Q: What does HSE06+D3(BJ) give for Mg2Ga2Se3Te2 (P-3m1)?
A: The mean electron mass is 0.27 m_e.